Calculated properties

When a surface Al atom (bonded to 3 O, and to N of the adsorbate; 0.1 Å above the adsorbate-free surface's top heavy atom) beside intact adsorbed NF3 on Al2O3(0001) (α phase, clean surface) (coverage 0.73 per nm²) is calculated with r2SCAN ΔSCF on r2SCAN+rVV10 geometries (remark: its lab check passed, but had no case like this; at best metastable, as a reacted form is lower), the aluminum 2p3/2 core-electron binding energy shift (ΔCEBE) from the same level in the substrate is 0.16 eV, the Al 2p3/2 CLS in the initial-state approximation, relative to the substrate peak is -0.26 eV and the final-state term of ΔE_B(Al 2p3/2) relative to the substrate peak is 0.42 eV.